DFT results

[DFT-PBEsol] Ti2WSSe5, 2D form (remark: doubtful: it includes the strain energy of another functional's geometry): E_mix (reference: Ti3SSe5 and W3SSe5 sheets of the same type) = 37.99 meV per atom